{"compound": "Ti5In2C3", "space_group": "R-3m, No. 166", "method": "r2SCAN", "elastic shear modulus [GPa]": 116, "E [GPa]": 277}
{"compound": "Ge2VO6", "space_group": "C2/c", "method": "HSE06", "calculated minimum vertical gap between the valence and conduction bands [eV]": 2.85, "calculated density [g/cm³]": 4.27, "formation energy with respect to competing phases [meV per atom]": 63}
{"compound": "ScSbTe3", "space_group": "Pnma, No. 62", "method": "the study of doping limits (r2SCAN+rVV10, against HSE06's band edges)", "n-type Fermi-level pinning position below the conduction band edge [eV]": 0.24, "p-type pinning energy relative to the VBM [eV]": -0.21, "minimum of the electron and hole doping limits [eV]": -0.21}
{"compound": "CuIn3P2Te2", "space_group": "P-4m2, No. 115", "method": "r2SCAN with spin-orbit coupling", "VBM spin splitting (r2SCAN) [meV]": 0.000, "linear spin-splitting coefficient at the valence band maximum (r2SCAN) [eV Å]": 0.20, "Rashba character of the spin texture around the valence band maximum in r²SCAN [%]": 0.00, "conduction-band-edge spin splitting calculated with r²SCAN [meV]": 0.000, "r²SCAN linear spin-splitting constant α_CBM [eV Å]": 0.05}
{"compound": "Sc3NiC4", "space_group": "Immm, No. 71", "method": "r2SCAN", "formation energy per atom [eV per atom]": -0.54}
{"compound": "Sc3GaN", "space_group": "Pm-3m, No. 221", "method": "phonons alone in r2SCAN, at 300 K", "mean free path of conduction electrons at room temperature with the r2SCAN meta-GGA [nm]": 9.1}
{"compound": "Zr2Ni7", "space_group": "C2/m", "system": "(100) surface, no spin", "method": "r2SCAN", "γ_surf [J/m^2]": 2.41}
{"compound": "(10-1)-oriented Ga2TeS2 surface", "space_group": "Cc, No. 9", "method": "r2SCAN+rVV10", "γ_surf [J/m^2]": 0.46}
{"compound": "(101)-oriented SrGa4 surface", "space_group": "I4/mmm, No. 139", "method": "r2SCAN", "γ_surf [J/m^2]": 0.81}
{"compound": "Ho2FeAl8", "space_group": "P4/mmm, No. 123", "method": "r2SCAN", "formation energy per atom [eV per atom]": -0.39}
{"compound": "(20-1)-oriented Y3Cu7Si4 surface", "space_group": "C2/m, No. 12", "method": "r2SCAN", "r²SCAN adsorption energy of F [eV]": -3.08}
{"compound": "HfV2O6", "space_group": "C2/m, No. 12", "method": "HSE06", "remark": "the magnetic order is undecided", "total magnetic moment per atom [μB/atom]": 0.00}
{"compound": "Pr3TmO6", "space_group": "R-3, No. 148", "system": "U: 5, valence: 3, element: Pr", "method": "r2SCAN+U, with Pr³⁺ and U = 5 eV", "remark": "with that U on Pr alone", "energy gap E_g including the 4f states at the r2SCAN+U level [eV]": 4.18}
{"compound": "Y24Al7WO48", "space_group": "P1, No. 1", "method": "r2SCAN", "formation energy per atom [eV per atom]": -3.66}
{"compound": "Sc2RuZn3", "space_group": "R-3m", "system": "(11-20) surface", "method": "r2SCAN+rVV10", "γ_surf [J/m^2]": 1.85}
{"compound": "Ta2N (tantalum heminitride)", "space_group": "P-31m, No. 162", "system": "(11-21)-oriented surface", "method": "r2SCAN", "r²SCAN adsorption energy of O [eV]": -2.943}
{"compound": "Ba2GeO4 (dibarium germanate)", "space_group": "Pna2_1, No. 33", "method": "r2SCAN", "formation energy per atom [eV per atom]": -2.72}
{"compound": "Cs2MgFe(CN)6 (cesium magnesium ferrocyanide)", "space_group": "Fm-3m, No. 225", "method": "r2SCAN+rVV10", "smallest splitting between the lowest and next conduction bands near the conduction band minimum [eV]": 0.00, "minimum directional electron effective mass [m0]": 2.06, "electron effective mass in the heaviest direction [m0]": 2.06, "absolute CBM offset between spin channels [eV]": 0.00, "energy separation to the next conduction band at the CBM [eV]": 0.00, "minimum splitting between the top two valence bands near the VBM [eV]": 0.00}
{"compound": "(111)-oriented Cu16Zn8Ge8OS31 surface", "space_group": "Cm, No. 8", "method": "r2SCAN", "γ_surf [J/m^2]": 0.55}
{"compound": "(101)-oriented HfNiSi surface", "space_group": "Pnma, No. 62", "system": "treated as non-magnetic", "method": "r2SCAN", "vacuum work function [eV]": 3.79}
{"compound": "KAuCd3", "space_group": "I4mm, No. 107", "method": "r2SCAN", "calculated density [g/cm³]": 7.12, "formation energy with respect to competing phases [meV per atom]": 34, "atomization energy per atom [eV per atom]": 1.69, "density of states at the Fermi level [per eV per atom]": 0.31}
{"compound": "La4SiO2", "space_group": "Cmcm, No. 63", "method": "r2SCAN+rVV10", "remark": "the magnetic order is undecided", "total magnetic moment per atom [μB/atom]": 0.12}
{"compound": "tetradymite-type Hf2PTe2", "space_group": "R-3m, No. 166", "method": "r2SCAN+D4", "formation energy per atom [eV per atom]": -1.18}
{"compound": "Cd3Se2S", "space_group": "Cmc2_1, No. 36", "method": "r2SCAN+rVV10", "formation energy per atom [eV per atom]": -0.74}